Computed values

Crystal, Symmetry, Method, Remark, net spin moment [μ_B/atom]
Ag₈Cu₈FeGe₇Hg₈S₃₂, No. 82, r2SCAN meta-GGA, -, 0.06
PrAsO3, P21/m, r2SCAN meta-GGA, 4f moments left out, 0.00
Zn3P2S8, I-4m2, r2SCAN meta-GGA, -, 0.00
As₂Bi₄Cd₃, No. 2, r²SCAN+rVV10, -, 0.00
olivine-type Mg₂Se₄Si, -, r²SCAN+rVV10, -, 0.00
copper germanium selenide (Cu₂GeSe₃), No. 9, r2SCAN meta-GGA, -, 0.00
In₂Se₃Th, No. 11, r²SCAN+rVV10, -, 0.00
GaIY, No. 164, rev-vdW-DF2, -, 0.00